Compound; Space group; Case; Theory; Result
LiCuO; I4/mmm; -; HSE06; calculated smallest direct band-gap energy Eg,dir 2.99 eV
KNaZnIn2O5; P3m1; -; HSE06; calculated VBM–CBM gap 3.00 eV
K14TlY10Sc5S30; C2; -; r²SCAN with the gap of HSE06, with independent particles; "193 nm k value of the film 1.16; optical constant n of the film at a wavelength of 193 nm 2.20"
WPt2 intermetallic; Immm; (010) face; r2SCAN; surface energy σ 2.53 J m⁻²
ReTeSe; F-43m; -; r²SCAN+rVV10; "D_calc 9.72 g/cm³; decomposition energy (negative if stable) 18 meV atom⁻¹; cohesive energy of the solid 4.62 eV/atom"
PbC2NH8I2Br; P1; -; HSE06 with spin-orbit coupling; "coefficient of the k-linear term in the conduction-band-edge spin splitting calculated with HSE06 2.15 eV Å; HSE06-calculated overall uniaxial share of spin polarisation at the conduction band edge 50 %; difference between the minimum direct gap and the fundamental gap (HSE06+SOC) 0.01 eV; overall proportion of VBM spin polarization along one axis from HSE06 73 %; valley splitting energy at the top of the valence band with the HSE06 hybrid functional 0.000 meV; Rashba contribution to the spin texture at the conduction band edge (HSE06) 52 %"
Ti4Ge2N7; P-3m1; -; r2SCAN; E_f -1.24 eV/atom
D03 Fe3Ni(311) surface; -; -; r2SCAN; surface energy σ 2.62 J m⁻²
TaSi (tantalum silicide); Cmcm; -; r2SCAN; "D_calc 11.48 g/cm³; decomposition energy (negative if stable) 139 meV atom⁻¹; cohesive energy of the solid 6.75 eV/atom; density of states at the Fermi energy 0.47 per eV per atom"
Zn4SiO6; I-4; carriers: electrons; PBEsol, with the gap widened to HSE06's; "electronic dielectric constant with a scissor shift to the HSE06 band gap 3.5; static dielectric constant ε0 with a scissor correction to the HSE06 gap 10.7"
TlAsO3(201) surface; P2_1/c; -; r2SCAN; surface energy σ 0.23 J m⁻²
La2Cu2O5 (lanthanum copper oxide); P4_2/m; -; r²SCAN+U; magnetic moment 0.00 Bohr magnetons per atom